{"formula": "baddeleyite-type HfO2", "case": "substitutional silicon impurity at the hafnium site neighboring a substitutional silicon impurity at the hafnium site (Si_Hf–Si_Hf), net spin moment: 1 μB for charge +1, 0 μB for charge 0", "xc": "DD-r²SCAN", "remark": "such barriers missed their lab check, and real ones can be far lower", "E_b,n (classical, CC diagram, q = +1 before capture) [eV]": 1.24}
{"formula": "zinc-blende GaAs", "case": "substitutional beryllium impurity at the gallium site neighboring an arsenic vacancy defect (Be_Ga–Vac_As), total magnetization 1 μB (charge +1) and 0 μB (charge 0), defect in a metastable atomic configuration at charges +1 and 0", "xc": "r2SCAN", "remark": "one charge is never the lowest (negative U); one vibration describes it poorly; one charge would lose its carrier to a band; such barriers missed their lab check, and real ones can be far lower", "E_b,n (classical, CC diagram, q = +1 before capture) [eV]": 0.17}
{"formula": "bixbyite In2O3", "sg": "Ia-3", "case": "Ru on In's site, on the In site with 6 O neighbours at a mean 2.18 Å, net spin 3 μB at charge +2 and 2 μB at charge +1", "xc": "r2SCAN", "remark": "from an extrapolated curve; such barriers missed their lab check, and real ones can be far lower", "E_b,n (classical, CC diagram, q = +2 before capture) [eV]": 0.00}
{"formula": "β-Ga2O3", "case": "substitutional sulfur impurity at the oxygen site neighboring an oxygen vacancy defect (S_O–Vac_O), 3-fold Ga-coordinated O site (mean distance 1.91 Å) and 4-fold Ga-coordinated O site (mean distance 2.01 Å), total magnetic moment 1 μB for q = +3 and 0 μB for q = +2", "xc": "HSE06", "remark": "one charge is never the lowest (negative U); the same atoms are lower as another defect; the pair isn't bound at some charges; from an extrapolated curve; such barriers missed their lab check, and real ones can be far lower", "E_b,n (classical, CC diagram, q = +3 before capture) [eV]": 0.88}
{"formula": "diamond cubic Si", "sg": "Fd-3m, #227", "case": "gold substitutional neighboring interstitial carbon (Au_Si–C_i), net spin moment: 1 μB for charge 0, 0 μB for charge -1", "xc": "DD-r²SCAN", "remark": "the spin is unsure; the same atoms are lower as another defect; may be a broken-symmetry spin state; from an extrapolated curve; such barriers missed their lab check, and real ones can be far lower", "E_b,n (classical, CC diagram, q = 0 before capture) [eV]": 0.72}
{"formula": "4H-SiC", "case": "carbon vacancy defect neighboring interstitial hydrogen (Vac_C–H_i), C(k) site, total magnetization 1 μ_B (q = 0) and 0 μ_B (q = -1)", "xc": "HSE06", "remark": "such barriers missed their lab check, and real ones can be far lower", "E_b,n (classical, CC diagram, q = 0 before capture) [eV]": 0.01, "E_b (Marcus), electron capture, q = 0 [eV]": 0.01}
{"formula": "ordered Hf0.5Zr0.5O2", "sg": "Pc, #7", "case": "substitutional iron impurity at the hafnium site (Fe_Hf), net spin moment: 6 μB for charge 0, 5 μB for charge -1", "xc": "r2SCAN", "remark": "the same atoms are lower as another defect; the spin is unsure; from an extrapolated curve; such barriers missed their lab check, and real ones can be far lower", "E_b,n (classical, CC diagram, q = 0 before capture) [eV]": 2.25}
{"formula": "β-Si3N4", "case": "substitutional hafnium impurity at the silicon site neighboring a nitrogen vacancy defect (Hf_Si–Vac_N), on N bonded to 3 Si at 1.74 Å on average, magnetization 0 μB per cell at charge -1 and 1 μB per cell at charge -2, not the lowest-energy form at charge -1", "xc": "HSE06", "remark": "such barriers missed their lab check, and real ones can be far lower", "E_b,n (classical, CC diagram, q = -1 before capture) [eV]": 0.12, "E_b (Marcus), electron capture, q = -1 [eV]": 0.11}
{"formula": "rutile TiO2", "sg": "P42/mnm", "case": "Hg on Ti's site, net spin 1 μB at charge +1 and 0 μB at charge 0", "xc": "r2SCAN", "remark": "one charge is never the lowest (negative U); depends on the cell's size; the host also self-traps holes; such barriers missed their lab check, and real ones can be far lower", "E_b,p (classical, CC diagram, q = 0 before capture) [eV]": 0.05}
{"formula": "theta-Al2O3", "sg": "C2/m", "case": "vacancy of Al, on the Al site with 4 O neighbours at a mean 1.77 Å, net spin 1 μB at charge -2 and 0 μB at charge -3", "xc": "HISS", "remark": "an unsure charge correction; such barriers missed their lab check, and real ones can be far lower", "E_b,n (classical, CC diagram, q = -2 before capture) [eV]": 1.70, "E_b (Marcus), electron capture, q = -2 [eV]": 1.55, "hole capture barrier from Marcus theory (initial charge state -3) [eV]": 0.35}
{"formula": "wurtzite ZnO", "sg": "P63mc", "case": "Ir on Zn's site, net spin 2 μB at charge +1 and 3 μB at charge 0", "xc": "DD-r²SCAN", "remark": "a lower electronic state was found; one vibration describes it poorly; from an extrapolated curve; such barriers missed their lab check, and real ones can be far lower", "E_b,n (classical, CC diagram, q = +1 before capture) [eV]": 0.47, "E_b (Marcus), electron capture, q = +1 [eV]": 0.16, "E_b,p (classical, CC diagram, q = 0 before capture) [eV]": 0.90, "hole capture barrier from Marcus theory (initial charge state 0) [eV]": 0.06}
{"formula": "monoclinic ZrO2", "case": "substitutional technetium impurity at the zirconium site (Tc_Zr), net spin moment: 2 μB for charge +1, 3 μB for charge 0", "xc": "HSE06", "remark": "the host also self-traps holes; from an extrapolated curve; such barriers missed their lab check, and real ones can be far lower", "E_b,p (classical, CC diagram, q = 0 before capture) [eV]": 0.15}
{"formula": "hexagonal La2O3", "sg": "P-3m1, #164", "case": "substitutional tin impurity at the lanthanum site (Sn_La), total spin moment of 0 μB in the +1 charge state and 1 μB in the 0 charge state, with a metastable structure in the 0 charge state", "xc": "HISS", "remark": "one charge is never the lowest (negative U); one vibration describes it poorly; the host also self-traps holes; such barriers missed their lab check, and real ones can be far lower", "E_b,p (classical, CC diagram, q = 0 before capture) [eV]": 1.26}
{"formula": "rutile SnO2", "case": "substitutional cobalt impurity at the tin site (Co_Sn), total spin moment of 3 μB in the 0 charge state and 4 μB in the -1 charge state, with a metastable structure in the 0 charge state", "xc": "r2SCAN", "remark": "a lower electronic state was found; such barriers missed their lab check, and real ones can be far lower", "E_b,n (classical, CC diagram, q = 0 before capture) [eV]": 0.01, "E_b (Marcus), electron capture, q = 0 [eV]": 0.02, "E_b,p (classical, CC diagram, q = -1 before capture) [eV]": 0.00, "hole capture barrier from Marcus theory (initial charge state -1) [eV]": 0.00}
{"formula": "BN", "sg": "F-43m", "case": "interstitial H, net spin 1 μB at charge 0 and 0 μB at charge -1, in a metastable form at charge 0", "xc": "HSE06", "remark": "such barriers missed their lab check, and real ones can be far lower", "E_b,n (classical, CC diagram, q = 0 before capture) [eV]": 0.67, "E_b (Marcus), electron capture, q = 0 [eV]": 0.05, "hole capture barrier from Marcus theory (initial charge state -1) [eV]": 0.91}
{"formula": "rhombohedral LaAlO3", "sg": "R-3c", "case": "vacancy of O, net spin 1 μB at charge +1 and 0 μB at charge 0", "xc": "HISS", "remark": "such barriers missed their lab check, and real ones can be far lower", "E_b,n (classical, CC diagram, q = +1 before capture) [eV]": 0.07, "E_b (Marcus), electron capture, q = +1 [eV]": 0.05}